When neutral interstitial Li (Liᵢ) in CuYSe₂ in P2₁/c, no. 14 (32-atom cell, from the pure elements) is calculated with HSE06 (remark: doubtful: it includes the strain energy of another functional's geometry), the E_f is 0.41 eV. When LuLaO2 in R-3m is calculated with r²SCAN+D4, the electronic density of states near the Fermi level (within about 0.2 eV) is 0.183 states/eV per atom. When the (110) face of Mo₂TaTi in P4mm, no. 99 (11.1 Å film) is calculated with HISS, the work function Φ is 4.70 eV. When a neutral O vacancy defect (VO) (5-fold site) in AlMg₆O₈ in Fm3̄m, no. 225 (60-atom cell) is calculated with PBEsol, the electronic density of states near the Fermi level (within about 0.4 eV) is 0.487 states/eV per atom. We ran r2SCAN on a Cl substitutional on N (ClN) in RhCaN in P4/mmm, no. 123 (1 in 8) (remark: doubtful: two programs disagree under PBEsol) and found that its substitutional energy is 0.79 eV. When the (100) face of ZnGdAsO in P4/nmm, no. 129 (7.9 Å film) is calculated with HSEsol, the computed band-gap energy is 1.53 eV. We ran r2SCAN on the neutral Zr self-interstitial (Zrᵢ) in ordered Hf₀.₇₅Zr₀.₂₅O₂ in Pmm2, no. 25 (24-atom cell) and found that its displacement d_max of the most displaced host atom is 0.191 Å. We ran optB88-vdW on CdPb₂O₂Cl₂ in C2/m, no. 12 and found that its computed band-gap energy is 2.35 eV. When MgGdAg in P-62m is calculated with SevenNet-0 (machine-learned potential) (remark: not the ground state), the polycrystalline shear modulus in the Voigt-Reuss-Hill approximation is 11.75 GPa, the isotropic Young's modulus in the Voigt–Reuss–Hill (VRH) scheme is 32.82 GPa, the elastic stiffness c11 is 70.37 GPa, the elastic stiffness c12 is 40.06 GPa, the elastic stiffness c13 is 50.35 GPa and the elastic stiffness c33 is 54.84 GPa. When TaMn2Si in Fm-3m is calculated with PBEsol, the length of lattice vector a is 5.808 Å. We ran PET-MAD-S 1.6 (machine-learned potential) on the (110) surface of Ba2ZnIn in Fm-3m (14.5 Å film) and found that its surface energy is 0.46 J m-2. We ran HISS+SOC on the (100) face of ZnCd₂Te₃ in C2, no. 5 (20.2 Å film) and found that its computed band-gap energy is 2.01 eV.